First-principles data

Calculations on the (010) surface of W3MoSi8 (space group Immm) (3.9 Å film) with r2SCAN (remark: doubtful: it includes the strain energy of another functional's geometry) yield a surface energy σ of 2.56 J/m^2.
Calculations on the (10-10) face of CuNiTe2 (space group P-3m1) (film thickness 14.3 Å) with PBE yield a surface energy σ of 0.40 J/m^2.
Calculations on the (100) surface of WP2 (space group C2/m) (11.1 Å film) with PBEsol yield a surface energy σ of 1.80 J/m^2.
Calculations on the (100) face of VGeO4 (space group Cmmm) (film thickness 6.3 Å) with MACE-MPA-0 (machine-learned potential) yield a surface energy σ of 0.57 J/m^2.
With PET-MAD-S 1.6 (machine-learned potential), we obtain for the (10-10) face of wurtzite HgS (film thickness 3.7 Å) a surface energy σ of 0.18 J/m^2.
Calculations on the (110) face of alpha-W (film thickness 11.2 Å) with EAM (force field) yield a surface energy σ of 2.31 J/m^2. Experiment gives W (Im-3m) a mean surface energy of 2.8 J/m² (crystal-vapor).
Calculations on the (100) face of YFe2Si2 (space group I4/mmm) (film thickness 7.8 Å) with PBEsol (remark: doubtful) yield a surface energy σ of 2.61 J/m^2.
With PBE, we obtain for the (100) surface of ZrTiO4 (space group I-4m2) (3.9 Å film) a surface energy σ of 0.54 J/m^2.
With PBEsol, we obtain for the (11-20) surface of ZnSnN2 (space group R3m) (5.1 Å film) (remark: doubtful: it includes the strain energy of another functional's geometry) a surface energy σ of 1.51 J/m^2.
Calculations on the (110) face of fcc Ir (space group Fm-3m) (film thickness 4.1 Å) with PBEsol yield a surface energy σ of 3.32 J/m^2.
Calculations on the (001) face of MgHf2O5 (space group Cmcm) (film thickness 5.2 Å) with PBE (remark: doubtful: it includes the strain energy of another functional's geometry) yield a surface energy σ of 1.80 J/m^2.
Calculations on the (110) face of TiCo (space group Pm-3m) (film thickness 16.6 Å) with LDA (remark: doubtful: it includes the strain energy of another functional's geometry) yield a surface energy σ of 2.12 J/m^2.